First-principles data

formula, symmetry, case, functional, remark, result
Be2Mg2Se3Te, R3m, -, MACE-MPA-0 (machine-learned potential), -, volume 23.5 Å³ per atom
AuCN, R3m, -, HSE06+D3, -, calculated energy band gap 4.43 eV
BaScSiF, P4/nmm, -, r2SCAN meta-GGA, doubtful, orientationally averaged effective hole mass (harmonic average) 1.136 m0
NiCu2Zn3, P4/mmm, -, BEEF-vdW, -, heat of formation -0.13 eV atom⁻¹
TaPdRhAl, I4/mmm, -, HSE06 hybrid DFT, -, density of states N(E) averaged over approximately EF ± 0.4 eV 0.302 states/eV per atom; Hill-averaged shear modulus GH 112.5 GPa; Young's modulus E in the Hill approximation 288.5 GPa; maximum zone-centre vibrational frequency of the computational cell 355.6 1/cm; ΔE_mix vs. P4/mmm TaRh2Al and P4/mmm TaPd2Al -15.01 meV per atom; ν_VRH 0.283
Ca4N2HI, R-3m, -, r2SCAN meta-GGA, -, frequency of the lowest Γ-point optical mode (negative values denote imaginary frequencies) 64.25 1/cm; average high-frequency dielectric constant 5.061; polarization-averaged long-wavelength refractive index 2.250; refractive index difference ne − no -0.013
Ag2CdSiO4, I-42m, -, HSE06 hybrid DFT, -, volume 14.3 Å³ per atom
Pt2S2SeTe, Pm, shear strain of +1.5% between the [010] and [100] directions, r2SCAN+D3(BJ), without LO-TO splitting, highest-frequency Γ mode without LO–TO splitting 307 1/cm
CdIn2SiO6, R-3, -, r2SCAN meta-GGA, -, second-order elastic constant C13 75.20 GPa; second-order elastic constant C33 270.4 GPa; second-order elastic constant C44 59.00 GPa; ν_VRH 0.301; longitudinal sound velocity vl (polycrystalline) 6.312 km/s; aggregate shear-wave velocity VS 3.369 km/s
K4ZnSb2, R-3m, -, DFT (PBEsol), doubtful, static dielectric constant κ 8.7
La2CF2, P-3m1, -, r2SCAN+SOC, -, volume 18.2 Å³ per atom
RuRh3, Pmmm, -, PET-MAD-S 1.6 (machine-learned potential), -, incompressibility 253 GPa